crystal & symmetry & system & theory & remark & result \\
\hline
InAl2As3 & Cc & (010) surface, ending in InAlAs2 over As, from the bulk band edges & r2SCAN+rVV10 & - & E$_{vac}$ − E$_{VBM}$ 5.5 eV \\
YOF & P2$_1$/c, #14 & interstitial O & r2SCAN with HSE06 band edges & - & (1+/2+) defect level above the top of the valence band 0.53 eV; (1+/2+) defect level below the bottom of the conduction band 6.12 eV; (0/1+) defect level above the top of the valence band 0.86 eV; (0/1+) defect level below the bottom of the conduction band 5.80 eV; (2−/0) defect level above the top of the valence band 2.25 eV; (2−/0) defect level below the bottom of the conduction band 4.41 eV \\
tetragonal SnO & - & diffusion of the C$_{\mathrm{O}}$-V$_{\mathrm{O}}$ complex, q=0 & r²SCAN & - & 2D migration barrier in the (0 0 1) plane 1.08 eV; highest transition-state energy among solute hops 1.06 eV \\
Mg$_5$SeS$_4$ & I4/mmm, #139 & Al-for-Mg substitution, site 4e at 0 0 0.2, in the growth that favours it most & r2SCAN with HSE06 band edges & further charges may be stable & E$_{form}$ at the VBM (q = +1) -1.72 eV; E$_{form}$ at the VBM (q = -1) 5.01 eV \\
Co$_6$Al$_5$Si (cobalt aluminum silicide) & Cmmm, #65 & (010) surface, top layer Co$_2$Al$_2$, then Co$_2$AlSi & r²SCAN & - & out-of-plane displacement of outer cobalt atoms (positive away from the slab centre) -0.07 angstrom; out-of-plane displacement of outer aluminum atoms (positive away from the slab centre) 0.05 angstrom \\
rocksalt RbF & - & Schottky pair & HSE06 & - & unbound formation energy (fully charged constituents) 1.99 eV \\
ZnO (zinc oxide) & - & interstitial O & DD-RSH-CAM & - & ZPL energy for electron capture by the +1 charge state 2.25 eV; reorganisation energy λ for electron capture by a centre of charge +1 1.42 eV; mean energy of the phonons coupled to electron capture by a center of charge +1 108 meV; lower-bound Huang-Rhys factor for capture of an electron by the defect with charge +1 13.2; classical electron capture barrier ΔE$_b$ (initial charge +1) 0.12 eV \\
Bi$_2$Cu$_2$O$_2$TeSe(101) surface & P4mm, #99 & top layer Bi, then Cu, from the bulk band edges & r²SCAN & - & conduction band minimum below the vacuum level 3.6 eV \\
ZnInGaO4 & R3m & Al on Zn's site, in the growth that favours it most & r2SCAN with HSE06 band edges & further charges may be stable & ΔH$_f$ (E$_F$ = E$_{VBM}$ + E$_g$/2) -1.29 eV \\
CsEuBr$_3$ (cesium europium bromide) & Pnma, #62 & (001) surface, top layer 2 Br, then Br, from the bulk band edges & HSE06 & - & conduction band minimum below the vacuum level 1.9 eV \\
AuSb$_2$F$_{12}$(001) surface & P$\bar{1}$, #2 & top layer F, then F and SbF, from the bulk band edges & HSE06 & - & E$_{vac}$ − E$_{VBM}$ 10.7 eV \\
La$_2$NBr$_2$F & Ibam, #72 & Mg-for-La substitution & r2SCAN with HSE06 band edges & - & (0/1+) defect level above the top of the valence band 0.93 eV; (0/1+) defect level below the bottom of the conduction band 2.83 eV; (1−/0) defect level above the top of the valence band 0.98 eV; (1−/0) defect level below the bottom of the conduction band 2.79 eV \\
FeSbSe & P21/c & Br on Se's site & r2SCAN with HSE06 band edges & - & luminescence band width at room temperature for capture of a hole by the defect with charge 0 0.20 eV \\
paradamite (Zn$_2$(AsO$_4$)(OH)) & - & neutral vacancy on the H sublattice, H-rich & r²SCAN & - & ΔE$_f$ without atomic relaxation 3.07 eV; variation of the total magnetic moment 1 μB \\
BaAl4Sb2O12 & I4/m & - & r²SCAN & - & volume 11 Å³ per atom \\
Bi$_2$SnTe$_4$ (bismuth tin telluride) & R$\bar{3}$m, #166 & (10$\bar{1}$7) surface, top layer Te, then Bi$_2$SnTe$_2$ & r2SCAN+rVV10 & - & surface energy per unit area 0.4 J/m2 \\